Calculated properties

When Hf32CuC28S8 [R3m] is calculated with DFT (PBEsol), the enthalpy of formation is -1.06 eV per atom.

We ran DFT (r2SCAN) on Ti4Cu2Au3C3 [P63/mmc] and found that its enthalpy of formation is -0.57 eV per atom.

We ran DFT (r2SCAN) on Na2Mg2Zr8In3N4 [P3m1] and found that its enthalpy of formation is -0.97 eV per atom.

We ran DFT (r2SCAN) on cubic BaSrZrNbO₆ [No. 216] and found that its enthalpy of formation is -3.31 eV per atom.

When triclinic GdBiTaV₅O₁₈ [No. 1] is calculated with DFT (r2SCAN), the enthalpy of formation is -2.59 eV per atom.

When hexagonal Rb-Ag-Au compound RbAg₃Au₂ [No. 191] is calculated with DFT (r2SCAN), the enthalpy of formation is -0.11 eV per atom.

When rhombohedral ordered Mg₀.₉₃₇₅Cd₀.₀₆₂₅O [No. 166] is calculated with hybrid DFT (HSE06), the enthalpy of formation is -2.67 eV per atom.

We ran DFT (r2SCAN) on Ni6IrZn3Al2 [P1] and found that its enthalpy of formation is -0.38 eV per atom.

When Li3Ba4ZrSi4 [P-42m] is calculated with r2SCAN+rVV10, the enthalpy of formation is -0.43 eV per atom.

We ran BEEF-vdW on Zr8Co7Bi8 [F-43m] and found that its enthalpy of formation is -0.29 eV per atom.

When trigonal Ag₃Si₈H₈I₃ [No. 150] is calculated with DFT (r2SCAN), the enthalpy of formation is -0.02 eV per atom.

When SnGe6As2 [P-3m1] is calculated with r2SCAN+rVV10, the enthalpy of formation is 0.11 eV per atom.